Computed values

[DFT-r2SCAN] radium lanthanum iron oxide RaLaFe2O5 in P4/mmm: in-plane strain for the best match to the Fe(001) substrate without symmetry breaking = 1.3 %, area of the smallest cell lattice-matched to iron (001) to within 2% = 16 Å², lattice mismatch strain with Fe(001) for the best simple match that retains symmetry = 1.3 %, in-plane strain for the best simple epitaxial match to the iron (001) substrate = 1.3 %
[r2SCAN with HSE06 band edges] film of Mo on InGaP2(110) (remark: this method failed a lab check: a barrier's change between two contacts on one III–V crystal; this method failed a lab check: a barrier's change between two nitrides or other such compounds on Si or Ge): electron barrier height = 0.846 eV, hole barrier height = 0.887 eV
[r2SCAN+rVV10 with HSE06 band edges] MgCN2(01-12) deposited on trigonal GeO2(10-10): barrier height for holes going from MgCN2 to GeO2 = 1.67 eV, barrier height for electrons going from GeO2 to MgCN2 = 1.26 eV
[DFT-r2SCAN] lutetium boride LuB3 in Pbam, partner: Mg(0001): r2SCAN work of adhesion to Mg(0001) = 2.28 J m⁻², wetting ratio with the magnesium (0001) surface calculated using the r²SCAN meta-GGA = 1.86
[HSE06 + spin-orbit coupling] In0.5625Al0.0625Ga0.375As/InxAl1−xP (x = 0.5625) heterojunction, strained to In0.3125Ga0.6875As (001): barrier height for electrons going from In0.5625Al0.0625Ga0.375As to In0.5625Al0.4375P = 0.610 eV, barrier height for holes going from In0.5625Al0.0625Ga0.375As to In0.5625Al0.4375P = 0.688 eV, theoretical bandgap of In0.5625Al0.0625Ga0.375As = 0.729 eV, theoretical bandgap of In0.5625Al0.4375P = 2.03 eV
[DFT-r2SCAN] DyRu2SiC in Cmcm: atomic volume = 14.9 Å³/atom
[r2SCAN+rVV10 with HSE06 band edges] RuO2(100)/cubic GaN(110) interface (remark: this method failed a lab check: a barrier's change between two metals on one substrate): electron barrier height = 1.79 eV, hole barrier height = 1.21 eV
[r2SCAN+rVV10 with HSE06 band edges] F-43m BeTe(110) on P63mc CdS(11-20): barrier height for holes going from BeTe to CdS = 1.11 eV, barrier height for electrons going from CdS to BeTe = 1.30 eV
[DFT-r2SCAN] film of V on Ga2AsP(110): interfacial energy = 0.324 J m⁻²
[r2SCAN+rVV10] F-43m CdSe(110) on R-3m RbLuSe2(10-14): ideal work of separation = 0.538 J m⁻², shortest nearest-neighbour distance across the interface = 2.70 Å, interfacial dipole = 1.23 eV
[r2SCAN+rVV10] LaPb3(111) grown on Ge(111): shortest nearest-neighbour distance across the interface = 2.85 Å, interfacial dipole = -1.29 eV
[r2SCAN+rVV10 with HSE06 band edges] 1L-MoSeTe/1L-WSe2: barrier height for electrons going from WSe2 to MoSeTe = 0.0833 eV